compound	symmetry	method	remark	result
tetragonal Al4 La1 Y5	P4/mmm, #123	r2SCAN	-	number of electrons in occupied 5d states per La atom 2.5; occupied La 5d band center relative to the Fermi level -0.94 eV; number of electrons in occupied 4f states per La atom 0.1; occupied La 4f band center relative to the Fermi level -0.51 eV; number of electrons in occupied 4d states per Y atom 2.1; occupied Y 4d band center relative to the Fermi level -1.87 eV
orthorhombic Ca1 O1 Se1 Zn1	Pnma, #62	HSE06	-	calculated min. direct gap 3.20 eV; calculated band-gap energy (incl. SOC) 3.17 eV
BaNiN	Pnma	r2SCAN	-	mean Ba Bader volume 26.1 Å³; mean Ni Bader volume 18.9 Å³; mean N Bader volume 14.5 Å³
orthorhombic Ag1 Ba1 Tb1 Te3	Cmcm, #63	r²SCAN+rVV10	-	mean energy of the filled tellurium 5s states measured from the valence band edge -10.81 eV; number of electrons in occupied 5p states per Te atom 4.9; mean energy of the filled tellurium 5p states measured from the valence band edge -2.29 eV
rhombohedral Br6 Cs1 K2 La1	R3, #146	HSE06	-	calculated min. direct gap 5.86 eV; calculated band-gap energy (incl. SOC) 5.71 eV; calculated minimum vertical band gap in the presence of SOC 5.73 eV
tetragonal Ag1 La5 Ru2	I4/mcm, #140	r2SCAN	-	number of electrons in occupied 4d states per Ag atom 9.8; occupied Ag 4d band center relative to the Fermi level -5.02 eV
orthorhombic Al2 Mn1 O8 Te1	Cmmm, #65	r²SCAN+U	-	mean Mn Bader volume 6.6 Å³; mean Al Bader volume 3.2 Å³; mean Te Bader volume 8.2 Å³; mean O Bader volume 11.8 Å³
BaRh2GaGe	I4mm	r2SCAN	-	450 nm reflectance 47 %; 550 nm reflectance 45 %; 633 nm reflectance 48 %; 650 nm reflectance 49 %
orthorhombic O4 Pb1 Sn1	Cmmm, #65	r²SCAN shifted to the HSE06 gap	-	a-axis refractive index at 589 nm 2.43; n (E ∥ b, λ = 589 nm) 2.53; refractive index n in the crystallographic c direction at λ = 589 nm 2.36
EuRh2P2	I4/mmm	r2SCAN	-	average Eu Bader charge 1.38 e; average Rh Bader charge -0.25 e; average P Bader charge -0.44 e
Tl3Mn2PaS6	C2/m	r2SCAN	-	Neel temperature 20 K; magnetic ordering temperature in the mean-field approximation 49 K; Curie-Weiss temperature θ_CW -65 K; energy width of the spin-wave spectrum 5.2 meV; maximum magnon propagation speed 3.4 km s⁻¹
monoclinic Ba1 Bi2 Pt2	P21/m, #11	r²SCAN+rVV10	-	bare plasma frequency ω_pl 3.82 eV; rms band velocity at the Fermi level 5.40 ×10⁵ m/s; product of electrical resistivity ρ and carrier mean free path λ 19.3 ×10⁻¹⁶ Ω m²; lowest Drude plasma frequency 2.54 eV; max. plasma freq. 4.32 eV; figure of merit ρλ along the optimal transport axis 14.9 ×10⁻¹⁶ Ω m²
huntite-type YGa3(BO3)4	R32	r2SCAN	-	B/G ratio 2.81; longitudinal sound velocity 7.92 km s⁻¹; transverse sound velocity 3.89 km s⁻¹; Debye sound velocity v_D 4.37 km s⁻¹; θ_D 612 K; minimum lattice thermal conductivity 1.9 W/m·K
monoclinic Cr3 Rb1 S5	C2/m, #12	r2SCAN	-	number of electrons in occupied 4p states per Rb atom 6.0; mean energy of the filled rubidium 4p states measured from the valence band edge -10.98 eV; number of electrons in occupied 3d states per Cr atom 4.7; mean energy of the filled chromium 3d states measured from the valence band edge -2.13 eV; number of electrons in occupied 3p states per S atom 4.8; mean energy of the filled sulfur 3p states measured from the valence band edge -2.83 eV
orthorhombic Ag3 Cu1 Sr4	Pmm2, #25	r2SCAN	metallic, and in good metals electrons carry most of the heat	B/G ratio 2.01; longitudinal sound velocity 3.17 km s⁻¹; transverse sound velocity 1.73 km s⁻¹; Debye sound velocity v_D 1.93 km s⁻¹; θ_D 184 K; minimum lattice thermal conductivity 0.38 W/m·K
monoclinic Al1 Pd1 Te4	C2/m, #12	r²SCAN+rVV10	-	bare plasma frequency ω_pl 3.62 eV; rms band velocity at the Fermi level 5.50 ×10⁵ m/s; product of electrical resistivity ρ and carrier mean free path λ 22.2 ×10⁻¹⁶ Ω m²; lowest Drude plasma frequency 2.63 eV; max. plasma freq. 4.19 eV; figure of merit ρλ along the optimal transport axis 17.8 ×10⁻¹⁶ Ω m²